Simulation summary

compound	symmetry	method	remark	E_mix (ref. NaI and NaF, both Fm-3m) [meV/atom]
Na4I3F	Pm-3m, no. 221	LDA	doubtful: the cell and its end members may not have kept one structure	214.0